Calculated properties

We ran DFT-r2SCAN on Nb substituting for Hf in YHfIr2 [P4/mmm] (1 in 8) and found that its substitution energy is 1.5 eV.
We ran TM on Hf substituting for Mo (site 3 of 4) in W2Mo7Pt3 [Pm] (1 in 14) (remark: doubtful: it includes the strain energy of another functional's geometry) and found that its substitution energy is -0.5 eV.
We ran DFT-HSE06 on Zn(In) in BiInO₄ [P2/c] (1 out of 4) (remark: doubtful: it includes the strain energy of another functional's geometry) and found that its substitution energy is 3.0 eV.
We ran DFT-r2SCAN on Er(La) in delafossite CuLaO₂ (1 out of 13) (remark: doubtful: it includes the strain energy of another functional's geometry) and found that its substitution energy is -0.6 eV.
When S(O) (site 2 of 4) in Bi₂SrO₄ [C2/m] (1 out of 16) is calculated with DFT-PBEsol (remark: doubtful: it includes the strain energy of another functional's geometry), the substitution energy is 1.6 eV.
When Te(Si) (site 1 of 3) in moissanite-6H (SiC) (1 out of 24) is calculated with r²SCAN+rVV10, the substitution energy is 7.8 eV.
When Si(Sb) (site 2 of 4) in ZnFe₃Sb₈ [P2/m] (1 out of 16) is calculated with DFT-PBEsol, the substitution energy is 0.5 eV.
When Zn substituting for Al (next to 2 Ag and 10 Al) in AgAl7 [Fm-3m] (1 in 28) is calculated with MS-B86bl (remark: doubtful: it includes the strain energy of another functional's geometry), the substitution energy is 0.1 eV.
We ran MACE-MPA-0 (machine-learned potential) on N substituting for O (site 1 of 6) in CdHg2SeO6 [P-1] (1 in 24) and found that its substitution energy is 4.0 eV.
When Sb substituting for Pb in Hf5CuPb3 [P63/mcm] (1 in 12) is calculated with r²SCAN+SOC (remark: doubtful: it includes the strain energy of another functional's geometry), the substitution energy is -1.1 eV.
When Cd(Na) in AgNa₂P [Cmcm] (1 out of 16) is calculated with DFT-PBEsol, the substitution energy is 1.1 eV.
When Hf(Ca) (11-fold site) in CuCa₂Ge₂ [C2/m] (1 out of 12) is calculated with DFT-PBEsol, the substitution energy is 0.5 eV.
When Au(Ag) in Cu₂AgPS₄ [Pmn2₁] (1 out of 4) is calculated with r²SCAN+SOC (remark: doubtful: it includes the strain energy of another functional's geometry), the substitution energy is 0.8 eV.
When Ta(Ca) (11-fold site) in AuCa₂Ge₂ [C2/m] (1 out of 12) is calculated with DFT-PBEsol, the substitution energy is 3.0 eV.
We ran DFT-HSE06 on Se(As) in SC16 GaAs (1 out of 16) (remark: doubtful: it includes the strain energy of another functional's geometry) and found that its substitution energy is 0.2 eV.
We ran vdW-DF3-opt1 on Sb(Bi) in BiSc₂LaO₆ [Pmm2] (1 out of 4) and found that its substitution energy is -0.1 eV.